Computed values

With HSE06 on r²SCAN geometries, we obtain for an O atom (neighbours Ga at 1.83 Å (which has 4 O), Ga at 1.86 Å (3 O), In at 2.22 Å (6 O); 3.11 Å from the defect) at an O vacancy (charge +1; the missing O was bonded to 2 In and 1 Ga; nearest metals In at 2.4 Å, In at 2.5 Å, Ga at 3.1 Å, Ga at 3.1 Å and In at 3.5 Å) in amorphous InGaZnO4 of low density (5.24 g/cm³) (remark: a learned potential made the glass; this form is never the stable one in HSE06) a net s spin on the atom (in its PAW sphere) of 0.007 electrons and a net p spin on the atom (in its PAW sphere) of 0.055 electrons.